With r²SCAN with a full core hole, we obtain for an O atom (of a hydroxyl; neighbours In at 2.18 Å (which has 6 O), In at 2.19 Å (5 O), In at 2.32 Å (6 O); H at 0.983 Å; 0.98 Å from the defect) at interstitial H (charge +1; as a hydroxyl; nearest metals Zn at 2.3 Å, In at 2.4 Å, In at 2.4 Å, In at 2.6 Å and In at 3.7 Å) in amorphous In-Zn oxide (In:Zn = 5:1) (1 eV broadening, energy scale calibrated to ZnO's measured peak) (remark: such values missed their lab check; a learned potential made the glass) an E_onset (O K-edge, σ = 0.25 Mb) of 533.14 eV, an O K-edge absorption centroid position in the 528–548 eV window of 539.45 eV, an energy of the 1st of 2 peaks in the oxygen K-edge X-ray absorption spectrum of 535.8 eV and an O K-edge NEXAFS peak energy (2nd peak out of 2) of 540.4 eV. With LAK with a full core hole on r²SCAN geometries, we obtain for an O atom (of a hydroxyl; neighbours Zn at 2.01 Å (which has 4 O), Ga at 2.03 Å (5 O), Zn at 2.12 Å (4 O); H at 0.992 Å; 0.99 Å from the defect) at interstitial H (charge +1; as a hydroxyl; nearest metals Ga at 2.4 Å, Zn at 2.4 Å, Zn at 2.6 Å, In at 2.6 Å and In at 2.7 Å) in a-In–Ga–Zn–O with cation ratio In:Ga:Zn = 3:2:1 (1 eV line broadening, absolute energy scale set by the measured peak of ZnO) (remark: such values missed their lab check; a learned potential made the glass) an E_onset (O K-edge, σ = 0.25 Mb) of 533.73 eV, an O K-edge absorption centroid position in the 528–548 eV window of 539.99 eV, an energy of the 1st of 2 peaks in the oxygen K-edge X-ray absorption spectrum of 536.4 eV and an O K-edge NEXAFS peak energy (2nd peak out of 2) of 539.5 eV. Calculations on the mean spectrum of 8 random O atoms in indium gallium oxide (amorphous, 1 In per 1 Ga) (quenched sample no. 5, free of defects, convolved with a 1 eV broadening function, energies calibrated on the observed peak of ZnO) with r²SCAN with half a core hole (remark: such values missed their lab check; a learned potential made the glass) yield an E_onset (O K-edge, σ = 0.25 Mb) of 531.78 eV, an O K-edge absorption centroid position in the 528–548 eV window of 538.78 eV, an energy of the 1st of 2 peaks in the oxygen K-edge X-ray absorption spectrum of 535.7 eV and an O K-edge NEXAFS peak energy (2nd peak out of 2) of 538.4 eV. With r²SCAN with half a core hole, we obtain for an O atom (neighbours Zn at 1.97 Å (which has 4 O), Zn at 1.99 Å (4 O), In at 2.11 Å (5 O), In at 2.23 Å (6 O)) in indium zinc oxide (amorphous, 1 In per 2 Zn) (quenched sample no. 6, free of defects, convolved with a 1 eV broadening function, energies calibrated on the observed peak of ZnO) (remark: such values missed their lab check; a learned potential made the glass) an E_onset (O K-edge, σ = 0.25 Mb) of 531.68 eV, an O K-edge absorption centroid position in the 528–548 eV window of 538.62 eV, an energy of the 1st of 4 peaks in the oxygen K-edge X-ray absorption spectrum of 535.1 eV, an O K-edge NEXAFS peak energy (2nd peak out of 4) of 537.5 eV, an energy of the 3rd of 4 absorption maxima at the oxygen K edge of 539.5 eV and a 4th peak energy in O K-XANES (of 4 peaks) of 544.4 eV. Calculations on an O atom (neighbours Ga at 1.91 Å (which has 4 O), In at 2.21 Å (6 O), In at 2.21 Å (5 O), In at 2.25 Å (5 O)) in indium gallium oxide (amorphous, 3 In per 1 Ga) (quenched sample no. 8, free of defects, convolved with a 1 eV broadening function, energies calibrated on the observed peak of ZnO) with r²SCAN with a full core hole (remark: such values missed their lab check; a learned potential made the glass) yield an E_onset (O K-edge, σ = 0.25 Mb) of 531.92 eV, an O K-edge absorption centroid position in the 528–548 eV window of 538.50 eV, an energy of the 1st of 2 peaks in the oxygen K-edge X-ray absorption spectrum of 534.6 eV and an O K-edge NEXAFS peak energy (2nd peak out of 2) of 538.6 eV. With r²SCAN with a full core hole, we obtain for an O atom (neighbours Ga at 1.85 Å (which has 4 O), Zn at 1.97 Å (3 O), Zn at 2.04 Å (5 O), Zn at 2.21 Å (4 O); 2.92 Å from the defect) at an O vacancy (charge 0; the missing O was bonded to 1 Ga and 3 Zn; nearest metals Ga at 1.6 Å, Zn at 1.6 Å, Zn at 2.1 Å, Zn at 2.4 Å and Ga at 3.4 Å) in a-In–Ga–Zn–O with cation ratio In:Ga:Zn = 1:3:6 (1 eV line broadening, absolute energy scale set by the measured peak of ZnO) (remark: such values missed their lab check; a learned potential made the glass) an E_onset (O K-edge, σ = 0.25 Mb) of 532.07 eV, an O K-edge absorption centroid position in the 528–548 eV window of 538.91 eV, an energy of the 1st of 4 peaks in the oxygen K-edge X-ray absorption spectrum of 535.1 eV, an O K-edge NEXAFS peak energy (2nd peak out of 4) of 537.7 eV, an energy of the 3rd of 4 absorption maxima at the oxygen K edge of 543.2 eV and a 4th peak energy in O K-XANES (of 4 peaks) of 546.4 eV. Calculations on an O atom (neighbours Zn at 1.93 Å (which has 4 O), Ga at 2.00 Å (5 O), Zn at 2.01 Å (4 O), Zn at 2.04 Å (5 O)) in gallium zinc oxide (amorphous, 1 Ga per 2 Zn) (quenched sample no. 5, free of defects, convolved with a 1 eV broadening function, energies calibrated on the observed peak of ZnO) with r²SCAN with half a core hole (remark: such values missed their lab check; a learned potential made the glass) yield an E_onset (O K-edge, σ = 0.25 Mb) of 531.90 eV, an O K-edge absorption centroid position in the 528–548 eV window of 539.20 eV, an energy of the 1st of 4 peaks in the oxygen K-edge X-ray absorption spectrum of 535.0 eV, an O K-edge NEXAFS peak energy (2nd peak out of 4) of 538.6 eV, an energy of the 3rd of 4 absorption maxima at the oxygen K edge of 541.3 eV and a 4th peak energy in O K-XANES (of 4 peaks) of 546.6 eV. Calculations on an O atom (of a hydroxyl; neighbours In at 2.19 Å (which has 6 O), In at 2.23 Å (6 O), In at 2.40 Å (5 O); H at 0.980 Å; 0.98 Å from the defect) at interstitial H (charge +1; as a hydroxyl; nearest metals In at 2.6 Å, In at 2.6 Å, In at 2.9 Å, In at 3.2 Å and Ga at 3.4 Å) in amorphous In-Ga oxide (In:Ga = 2:1) (1 eV broadening, energy scale calibrated to ZnO's measured peak) with r²SCAN with a full core hole (remark: such values missed their lab check; a learned potential made the glass) yield an E_onset (O K-edge, σ = 0.25 Mb) of 533.66 eV, an O K-edge absorption centroid position in the 528–548 eV window of 539.02 eV, an energy of the 1st of 2 peaks in the oxygen K-edge X-ray absorption spectrum of 536.2 eV and an O K-edge NEXAFS peak energy (2nd peak out of 2) of 538.3 eV. With LAK with a full core hole on r²SCAN geometries, we obtain for a hydroxyl's O at interstitial H (charge +1) in a-In–Ga–Zn–O with cation ratio In:Ga:Zn = 10:1:1 (remark: such values missed their lab check; a learned potential made the glass; some sites aren't minima in HSE06; some sites include a lasting rearrangement of the glass) an O K-edge XAS onset energy averaged over 28 sites (at a cross section of 0.25 Mb, broadened by 1 eV, aligned to the experimental ZnO peak) of 533.31 eV, a minimum O K-edge absorption onset over 28 sites (cross-section threshold 0.25 Mb, 1 eV broadening, calibrated to the measured ZnO peak) of 532.53 eV, a max E_onset of the O K edge (28 sites, σ_abs = 0.25 Mb, broadening 1 eV, aligned to exp. ZnO peak) of 533.80 eV, a 1σ(E_onset) for O K-edge absorption over 28 sites of 0.31 eV, a site-averaged O K-edge XANES onset energy (6 sites with 2 In nearest neighbors, 0.25 Mb cross-section criterion, 1 eV broadening, energy scale aligned with the measured ZnO peak) of 533.16 eV and an onset energy of oxygen K-shell absorption (0.25 Mb crossing, 1 eV spectral broadening, calibrated with the measured ZnO peak, average of the 7 atoms with bonds to 2 In and 1 Zn) of 533.44 eV. Calculations on an O atom (of a hydroxyl; neighbours Ga at 1.95 Å (which has 5 O), Zn at 1.97 Å (4 O); H at 0.990 Å; 0.99 Å from the defect) at interstitial H (charge +1; as a hydroxyl; nearest metals Zn at 2.2 Å, Zn at 2.6 Å, Ga at 2.7 Å, Ga at 2.8 Å and In at 2.9 Å) in amorphous In-Ga-Zn oxide (In:Ga:Zn = 1:2:1) (1 eV broadening, energy scale calibrated to ZnO's measured peak) with LAK with a full core hole on r²SCAN geometries (remark: such values missed their lab check; a learned potential made the glass) yield an E_onset (O K-edge, σ = 0.25 Mb) of 533.82 eV, an O K-edge absorption centroid position in the 528–548 eV window of 539.69 eV, an energy of the 1st of 2 peaks in the oxygen K-edge X-ray absorption spectrum of 536.4 eV and an O K-edge NEXAFS peak energy (2nd peak out of 2) of 539.7 eV. Calculations on an O atom (neighbours Ga at 1.86 Å (which has 4 O), In at 2.13 Å (5 O), In at 2.14 Å (6 O); 3.25 Å from the defect) at an O vacancy (charge +2; the missing O was bonded to 2 In and 1 Ga; nearest metals In at 2.1 Å, In at 2.4 Å, Ga at 2.8 Å, Ga at 3.1 Å and Zn at 3.3 Å) in a-In–Ga–Zn–O with cation ratio In:Ga:Zn = 2:3:1 (1 eV line broadening, absolute energy scale set by the measured peak of ZnO) with r²SCAN with half a core hole (remark: such values missed their lab check; a learned potential made the glass; includes a lasting rearrangement of the glass) yield an E_onset (O K-edge, σ = 0.25 Mb) of 531.59 eV, an O K-edge absorption centroid position in the 528–548 eV window of 538.81 eV, an energy of the 1st of 4 peaks in the oxygen K-edge X-ray absorption spectrum of 533.2 eV, an O K-edge NEXAFS peak energy (2nd peak out of 4) of 537.1 eV, an energy of the 3rd of 4 absorption maxima at the oxygen K edge of 540.0 eV and a 4th peak energy in O K-XANES (of 4 peaks) of 543.9 eV. With r²SCAN with half a core hole, we obtain for an O atom (neighbours Zn at 1.91 Å (which has 4 O), Zn at 1.93 Å (4 O), In at 2.10 Å (6 O)) in amorphous In-Zn oxide (In:Zn = 2:1) (defect-free, quenched sample 5, 1 eV broadening, energy scale calibrated to ZnO's measured peak) (remark: such values missed their lab check; a learned potential made the glass) an E_onset (O K-edge, σ = 0.25 Mb) of 531.04 eV, an O K-edge absorption centroid position in the 528–548 eV window of 538.56 eV, an energy of the 1st of 4 peaks in the oxygen K-edge X-ray absorption spectrum of 533.5 eV, an O K-edge NEXAFS peak energy (2nd peak out of 4) of 535.2 eV, an energy of the 3rd of 4 absorption maxima at the oxygen K edge of 540.4 eV and a 4th peak energy in O K-XANES (of 4 peaks) of 543.4 eV.